First-principles data

With r2SCAN+rVV10 with HSE06 band edges, we obtain for PtS2/HfSeS bilayer (remark: this method failed a lab check: barrier for holes) a VBO (HfSeS relative to PtS2) of 0.756 eV.